Simulation summary

Calculations on an In atom (with a share of the trapped electrons; neighbours O at 2.13, 2.21, 2.28 and 2.43 Å; H at 2.22 Å; nearest metal In at 2.73 Å; 1.96 Å from the defect) at an O vacancy holding one H (charge -1; as H on metal; the missing O was bonded to 3 In and 1 Ga; nearest metals In at 2.0 Å, Ga at 2.1 Å, In at 2.2 Å, In at 2.2 Å and Zn at 3.3 Å) in amorphous In-Ga-Zn oxide (In:Ga:Zn = 3:1:2) with r²SCAN (remark: not checked against measurements; a learned potential made the glass; it may ionize in a larger cell; metals trap two of the electrons, and in HSE06 such forms are almost never as stable as charge +1; without the cell's charged background, about 0.2 eV higher per unit of positive charge; with the core hole its sign may differ) yield an In 1s binding energy shift in the initial-state approximation, relative to the In mean in the pristine film of 0.19 eV and an In 1s BE shift (initial state only, same atom, defective minus pristine) of -0.22 eV.
Calculations on an In atom (with a share of the trapped electrons; neighbours O at 2.05, 2.17, 2.19 and 2.40 Å; nearest metal In at 2.94 Å; 1.55 Å from the defect) at an O vacancy (charge 0; the missing O was bonded to 2 In and 1 Zn; nearest metals In at 1.5 Å, In at 1.9 Å, Zn at 2.1 Å, Zn at 3.6 Å and In at 3.6 Å) in amorphous In-Zn-O with In:Zn = 2:1 with r²SCAN (remark: not checked against measurements; a learned potential made the glass; includes a lasting rearrangement of the glass; with the core hole its sign may differ) yield an In 1s binding energy shift in the initial-state approximation, relative to the In mean in the pristine film of 0.23 eV and an In 1s BE shift (initial state only, same atom, defective minus pristine) of 0.29 eV.
Calculations on an In atom (bonded to 6 O; 3.61 Å from the defect) at an O vacancy (charge 0; the missing O was bonded to 3 In and 2 Zn; nearest metals In at 1.5 Å, In at 2.3 Å, In at 2.4 Å, Zn at 2.4 Å and Zn at 2.5 Å) in amorphous In-Ga-Zn oxide (In:Ga:Zn = 4:1:1) with r²SCAN (remark: not checked against measurements; a learned potential made the glass; with the core hole its sign may differ) yield an In 1s binding energy shift in the initial-state approximation, relative to the In mean in the pristine film of -0.51 eV and an In 1s BE shift (initial state only, same atom, defective minus pristine) of -0.08 eV.
With r²SCAN, we obtain for an In atom (bonded to 5 O; 3.83 Å from the defect) at an O vacancy (charge 0; the missing O was bonded to 1 In, 2 Ga and 1 Zn; nearest metals In at 1.6 Å, Ga at 1.6 Å, Ga at 2.7 Å, Zn at 3.1 Å and Ga at 3.2 Å) in amorphous phase of In-Ga-Zn-O with 3:2:1 cation stoichiometry (remark: not checked against measurements; a learned potential made the glass; the structure isn't a minimum in HSE06; with the core hole its sign may differ) an In 1s binding energy shift in the initial-state approximation, relative to the In mean in the pristine film of 0.56 eV and an In 1s BE shift (initial state only, same atom, defective minus pristine) of -0.28 eV.
Calculations on an In atom (bonded to 6 O; 2.80 Å from the defect) at an O vacancy holding two H (charge +2; as one H on metal and a hydroxyl; the missing O was bonded to 1 In and 2 Ga; nearest metals Ga at 1.9 Å, In at 2.1 Å, Ga at 2.5 Å, In at 3.1 Å and Ga at 3.5 Å) in amorphous phase of In-Ga-Zn-O with 2:3:1 cation stoichiometry with r²SCAN (remark: not checked against measurements; a learned potential made the glass; without the cell's charged background, about 0.2 eV higher per unit of positive charge; with the core hole its sign may differ) yield an In 1s binding energy shift in the initial-state approximation, relative to the In mean in the pristine film of 0.34 eV and an In 1s BE shift (initial state only, same atom, defective minus pristine) of 0.44 eV.
Calculations on an In atom (neighbours O at 2.11, 2.20, 2.38, 2.39, 2.48 and 2.60 Å; H at 1.75 Å; nearest metal In at 3.06 Å; 1.75 Å from the defect) at interstitial H (charge -1; as H on metal; nearest metals In at 1.7 Å, Ga at 2.6 Å, In at 2.8 Å, In at 3.0 Å and In at 3.4 Å) in amorphous In-Ga-O with In:Ga = 2:1 with r²SCAN (remark: not checked against measurements; a learned potential made the glass; usually not the lowest form at this charge; includes a lasting rearrangement of the glass; without the cell's charged background, about 0.2 eV higher per unit of positive charge; with the core hole its sign may differ) yield an In 1s binding energy shift in the initial-state approximation, relative to the In mean in the pristine film of 0.29 eV and an In 1s BE shift (initial state only, same atom, defective minus pristine) of 0.13 eV.
With r²SCAN, we obtain for an In atom (with a share of the trapped electrons; neighbours O at 2.17, 2.20, 2.25 and 2.27 Å; nearest metal In at 2.98 Å; 1.91 Å from the defect) at an O vacancy holding one H (charge -1; as H on metal; the missing O was bonded to 4 In; nearest metals In at 1.7 Å, In at 1.9 Å, In at 2.6 Å, In at 2.6 Å and In at 4.0 Å) in amorphous phase of In-Ga-Zn-O with 10:1:1 cation stoichiometry (remark: not checked against measurements; a learned potential made the glass; it may ionize in a larger cell; metals trap two of the electrons, and in HSE06 such forms are almost never as stable as charge +1; without the cell's charged background, about 0.2 eV higher per unit of positive charge; with the core hole its sign may differ) an In 1s binding energy shift in the initial-state approximation, relative to the In mean in the pristine film of 0.42 eV and an In 1s BE shift (initial state only, same atom, defective minus pristine) of 0.23 eV.
Calculations on an In atom (bonded to 4 O and 1 H; to 5 O without the defect; 1.88 Å from the defect) at an O vacancy holding one H (charge +1; as H on metal; the missing O was bonded to 1 In, 1 Ga and 1 Zn; nearest metals Zn at 1.8 Å, In at 2.0 Å, Ga at 2.5 Å, Ga at 3.3 Å and In at 3.7 Å) in a-InGaZnO4 obtained at a quenching rate of 3 K ps⁻¹ with r²SCAN (remark: not checked against measurements; a learned potential made the glass; without the cell's charged background, about 0.2 eV higher per unit of positive charge; with the core hole its sign may differ) yield an In 1s binding energy shift in the initial-state approximation, relative to the In mean in the pristine film of 0.72 eV and an In 1s BE shift (initial state only, same atom, defective minus pristine) of 0.38 eV.
With r²SCAN, we obtain for an In atom (neighbours O at 2.09, 2.12, 2.17, 2.23, 2.26 and 2.35 Å; nearest metal In at 3.21 Å) in amorphous phase of In-Ga-Zn-O with 2:1:3 cation stoichiometry (pristine, quenched model 7) (remark: not checked against measurements; a learned potential made the glass) an In 1s binding energy shift in the initial-state approximation, relative to the In mean in the pristine film of -0.31 eV.
With r²SCAN, we obtain for an In atom (bonded to 5 O; to 6 O without the defect; 2.58 Å from the defect) at an O vacancy holding one H (charge -1; as H on metal; the missing O was bonded to 4 In; nearest metals In at 2.2 Å, In at 2.3 Å, In at 2.5 Å, In at 2.6 Å and Ga at 3.5 Å) in amorphous phase of In-Ga-Zn-O with 3:1:1 cation stoichiometry (remark: not checked against measurements; a learned potential made the glass; it may ionize in a larger cell; metals trap two of the electrons, and in HSE06 such forms are almost never as stable as charge +1; without the cell's charged background, about 0.2 eV higher per unit of positive charge; with the core hole its sign may differ) an In 1s binding energy shift in the initial-state approximation, relative to the In mean in the pristine film of 0.27 eV and an In 1s BE shift (initial state only, same atom, defective minus pristine) of 0.33 eV.
Calculations on an In atom (neighbours O at 2.15, 2.18, 2.18 and 2.25 Å; H at 1.68 Å; nearest metal Ga at 2.84 Å; 1.68 Å from the defect) at an O vacancy holding one H (charge -1; as H on metal; the missing O was bonded to 1 In and 2 Ga; nearest metals Ga at 1.4 Å, Ga at 1.6 Å, In at 2.4 Å, Ga at 2.8 Å and Ga at 3.4 Å) in amorphous In-Ga-O with In:Ga = 1:5 with r²SCAN (remark: not checked against measurements; a learned potential made the glass; metals trap two of the electrons, and in HSE06 such forms are almost never as stable as charge +1; without the cell's charged background, about 0.2 eV higher per unit of positive charge; with the core hole its sign may differ) yield an In 1s binding energy shift in the initial-state approximation, relative to the In mean in the pristine film of 0.03 eV and an In 1s BE shift (initial state only, same atom, defective minus pristine) of 0.22 eV.
Calculations on an In atom (bonded to 5 O; to 4 O without the defect; 3.03 Å from the defect) at an O vacancy (charge +2; the missing O was bonded to 2 In and 2 Zn; nearest metals Zn at 2.1 Å, In at 2.3 Å, Zn at 2.5 Å, In at 3.0 Å and In at 3.6 Å) in amorphous In-Zn-O with In:Zn = 1:1 with r²SCAN (remark: not checked against measurements; a learned potential made the glass; includes a lasting rearrangement of the glass; without the cell's charged background, about 0.2 eV higher per unit of positive charge; with the core hole its sign may differ) yield an In 1s binding energy shift in the initial-state approximation, relative to the In mean in the pristine film of 0.53 eV and an In 1s BE shift (initial state only, same atom, defective minus pristine) of 0.13 eV.
With r²SCAN, we obtain for an In atom (bonded to 5 O; 3.66 Å from the defect) at an O vacancy (charge +2; the missing O was bonded to 3 In; nearest metals In at 2.3 Å, In at 2.5 Å, In at 2.8 Å, In at 3.2 Å and In at 3.2 Å) in amorphous In-Zn-O with In:Zn = 5:1 (remark: not checked against measurements; a learned potential made the glass; without the cell's charged background, about 0.2 eV higher per unit of positive charge; with the core hole its sign may differ) an In 1s binding energy shift in the initial-state approximation, relative to the In mean in the pristine film of 0.51 eV and an In 1s BE shift (initial state only, same atom, defective minus pristine) of 0.04 eV.
Calculations on an In atom (bonded to 6 O; 3.70 Å from the defect) at interstitial H (charge -1; as H on metal; nearest metals In at 1.8 Å, In at 1.9 Å, Zn at 2.8 Å, Ga at 2.9 Å and Zn at 3.2 Å) in amorphous In-Ga-Zn oxide (In:Ga:Zn = 5:1:3) with r²SCAN (remark: not checked against measurements; a learned potential made the glass; usually not the lowest form at this charge; without the cell's charged background, about 0.2 eV higher per unit of positive charge; with the core hole its sign may differ) yield an In 1s binding energy shift in the initial-state approximation, relative to the In mean in the pristine film of -0.37 eV and an In 1s BE shift (initial state only, same atom, defective minus pristine) of 0.08 eV.
Calculations on an In atom (bonded to 6 O; 3.96 Å from the defect) at interstitial H (charge +1; as a hydroxyl; nearest metals In at 2.6 Å, In at 2.7 Å, In at 2.8 Å, In at 2.9 Å and In at 2.9 Å) in amorphous form of In2O3 with r²SCAN (remark: not checked against measurements; a learned potential made the glass; without the cell's charged background, about 0.2 eV higher per unit of positive charge; with the core hole its sign may differ) yield an In 1s binding energy shift in the initial-state approximation, relative to the In mean in the pristine film of 0.23 eV and an In 1s BE shift (initial state only, same atom, defective minus pristine) of 0.05 eV.
Calculations on an In atom (bonded to 6 O; 3.54 Å from the defect) at interstitial H (charge -1; as H on metal; nearest metals Zn at 1.6 Å, Ga at 1.7 Å, Ga at 3.5 Å, In at 3.5 Å and In at 3.6 Å) in amorphous In-Ga-Zn oxide (In:Ga:Zn = 1:1:2) with r²SCAN (remark: not checked against measurements; a learned potential made the glass; usually not the lowest form at this charge; without the cell's charged background, about 0.2 eV higher per unit of positive charge; with the core hole its sign may differ) yield an In 1s binding energy shift in the initial-state approximation, relative to the In mean in the pristine film of -0.09 eV and an In 1s BE shift (initial state only, same atom, defective minus pristine) of -0.56 eV.
With r²SCAN, we obtain for an In atom (bonded to 6 O; 3.90 Å from the defect) at an O vacancy holding one H (charge +1; as H on metal; the missing O was bonded to 1 In and 2 Zn; nearest metals Zn at 1.9 Å, Zn at 2.0 Å, In at 2.3 Å, Zn at 2.8 Å and Zn at 3.1 Å) in amorphous phase of In-Ga-Zn-O with 5:1:6 cation stoichiometry (remark: not checked against measurements; a learned potential made the glass; includes a lasting rearrangement of the glass; without the cell's charged background, about 0.2 eV higher per unit of positive charge; with the core hole its sign may differ) an In 1s binding energy shift in the initial-state approximation, relative to the In mean in the pristine film of -0.53 eV and an In 1s BE shift (initial state only, same atom, defective minus pristine) of -0.14 eV.
With r²SCAN, we obtain for an In atom (bonded to 6 O; to 5 O without the defect; 2.88 Å from the defect) at an O vacancy (charge +2; the missing O was bonded to 4 Zn; nearest metals Zn at 2.2 Å, Zn at 2.2 Å, Zn at 2.3 Å, Zn at 2.6 Å and In at 2.9 Å) in amorphous In-Zn-O with In:Zn = 1:5 (remark: not checked against measurements; a learned potential made the glass; without the cell's charged background, about 0.2 eV higher per unit of positive charge; with the core hole its sign may differ) an In 1s binding energy shift in the initial-state approximation, relative to the In mean in the pristine film of 0.25 eV and an In 1s BE shift (initial state only, same atom, defective minus pristine) of -0.06 eV.
With r²SCAN, we obtain for an In atom (neighbours O at 2.13, 2.15, 2.17, 2.24, 2.31, 2.37 and 2.59 Å; nearest metal Ga at 3.00 Å) in amorphous In-Ga-Zn oxide (In:Ga:Zn = 1:2:1) (defect-free, quenched sample 5) (remark: not checked against measurements; a learned potential made the glass) an In 1s binding energy shift in the initial-state approximation, relative to the In mean in the pristine film of -0.06 eV.
Calculations on an In atom (bonded to 6 O; 3.19 Å from the defect) at an O vacancy holding two H (charge +2; as one H on metal and a hydroxyl; the missing O was bonded to 1 In and 2 Ga; nearest metals Ga at 1.9 Å, In at 2.2 Å, Ga at 2.5 Å, Ga at 2.8 Å and Ga at 3.6 Å) in amorphous In-Ga-O with In:Ga = 1:2 with r²SCAN (remark: not checked against measurements; a learned potential made the glass; without the cell's charged background, about 0.2 eV higher per unit of positive charge; with the core hole its sign may differ) yield an In 1s binding energy shift in the initial-state approximation, relative to the In mean in the pristine film of -0.01 eV and an In 1s BE shift (initial state only, same atom, defective minus pristine) of 0.01 eV.
With r²SCAN, we obtain for an In atom (bonded to 5 O; to 6 O without the defect; 2.18 Å from the defect) at an O vacancy with one H 3.5 Å away (charge -1; as H on metal; the missing O was bonded to 3 In and 1 Zn; the metals nearest to the vacant site are In at 1.9 Å, In at 2.2 Å, In at 2.2 Å, In at 2.4 Å and Zn at 2.9 Å) in amorphous phase of In-Ga-Zn-O with 4:2:3 cation stoichiometry (remark: not checked against measurements; a learned potential made the glass; it may ionize in a larger cell; metals trap two of the electrons, and in HSE06 such forms are almost never as stable as charge +1; without the cell's charged background, about 0.2 eV higher per unit of positive charge; with the core hole its sign may differ) an In 1s binding energy shift in the initial-state approximation, relative to the In mean in the pristine film of -0.24 eV and an In 1s BE shift (initial state only, same atom, defective minus pristine) of 0.31 eV.
Calculations on an In atom (bonded to 4 O; 3.34 Å from the defect) at an O vacancy (charge 0; the missing O was bonded to 3 Ga; nearest metals Ga at 2.2 Å, Ga at 2.3 Å, Ga at 2.3 Å, Zn at 2.8 Å and Ga at 3.1 Å) in amorphous In-Ga-Zn oxide (In:Ga:Zn = 1:4:1) with r²SCAN (remark: not checked against measurements; a learned potential made the glass; includes a lasting rearrangement of the glass; with the core hole its sign may differ) yield an In 1s binding energy shift in the initial-state approximation, relative to the In mean in the pristine film of 0.17 eV and an In 1s BE shift (initial state only, same atom, defective minus pristine) of -0.24 eV.
Calculations on an In atom (bonded to 5 O; 2.67 Å from the defect) at an O vacancy holding one H (charge -1; as H on metal; the missing O was bonded to 2 In and 2 Ga; nearest metals Ga at 2.3 Å, In at 2.3 Å, Ga at 2.5 Å, In at 2.7 Å and Ga at 2.8 Å) in amorphous In-Ga-O with In:Ga = 1:1 with r²SCAN (remark: not checked against measurements; a learned potential made the glass; it may ionize in a larger cell; metals trap two of the electrons, and in HSE06 such forms are almost never as stable as charge +1; without the cell's charged background, about 0.2 eV higher per unit of positive charge; with the core hole its sign may differ) yield an In 1s binding energy shift in the initial-state approximation, relative to the In mean in the pristine film of -0.13 eV and an In 1s BE shift (initial state only, same atom, defective minus pristine) of -0.04 eV.
Calculations on an In atom (bonded to 5 O; 3.26 Å from the defect) at an O vacancy holding one H (charge +1; as H on metal; the missing O was bonded to 1 In and 3 Zn; nearest metals Zn at 1.7 Å, In at 1.9 Å, Zn at 2.2 Å, Zn at 2.7 Å and In at 3.3 Å) in amorphous In-Zn oxide (In:Zn = 1:2) with r²SCAN (remark: not checked against measurements; a learned potential made the glass; without the cell's charged background, about 0.2 eV higher per unit of positive charge; with the core hole its sign may differ) yield an In 1s binding energy shift in the initial-state approximation, relative to the In mean in the pristine film of 0.34 eV and an In 1s BE shift (initial state only, same atom, defective minus pristine) of 0.19 eV.